Computed values

Within optB88-vdW, L21 MnNi2Ge (+3% uniaxial strain along [001], other dimensions held) is found to have a computed energy gap of 0.00 eV.